Simulation summary

According to HSE06, a Cr-for-Al substitution in alpha-alumina (charge -1, spin 2, about C1 symmetry, nucleus: Cr with 6 O at 1.97 to 2.20 Å, part of the defect and with the most spin) (remark: transition-metal guests' couplings missed their lab check; the orbital term is left out, and may be large) has an isotropic ⁵³Cr hyperfine coupling a of 31.9 MHz and an axial ⁵³Cr hyperfine coupling b (A∥ = a + 2b) of 6.99 MHz. At the DD-PBE0 on HSE06 geometries level, a Cr-for-Mg substitution in magnesium oxide (MgO) (charge 0, spin 2, about D4h symmetry, nucleus: Cr with 6 O at 2.07 to 2.20 Å, part of the defect and with the most spin) (remark: transition-metal guests' couplings missed their lab check; the orbital term is left out, and may be large) shows an isotropic ⁵³Cr hyperfine coupling a of 34.4 MHz and an axial ⁵³Cr hyperfine coupling b (A∥ = a + 2b) of 7.06 MHz. At the r²SCAN on HSE06 geometries level, a Cr-for-Si substitution in disilicon dinitride oxide (Si2N2O) in Cmc21, no. 36 (charge -1, spin 3/2, about C1 symmetry, nucleus: Cr with 1 O at 1.84 Å and 3 N at 1.91 to 1.92 Å, part of the defect and with the most spin) (remark: transition-metal guests' couplings missed their lab check; the orbital term is left out, and may be large; in a test radical the isotropic part was over 25% off the all-electron value) shows an isotropic ⁵³Cr hyperfine coupling a of 20.5 MHz and an axial ⁵³Cr hyperfine coupling b (A∥ = a + 2b) of -3.06 MHz. At the PBEsol on HSE06 geometries level, interstitial Cr in zinc-blende SiGe in F-43m (an ordered alloy, charge +1, spin 5/2, about Td symmetry, nucleus: Cr with 4 Si at 2.51 Å and 6 Ge at 2.81 to 2.82 Å, part of the defect and with the most spin) (remark: transition-metal guests' couplings missed their lab check; the orbital term is left out, and may be large) shows an isotropic ⁵³Cr hyperfine coupling a of 14.8 MHz and an axial ⁵³Cr hyperfine coupling b (A∥ = a + 2b) of 0.00 MHz.